Computed values

tetragonal AuCo₂V₂ (P4/mbm), (100) slab, 10.2 Å thick film by HSE06 -> density of states within about 0.2 eV of the Fermi level 0.556 states/eV per atom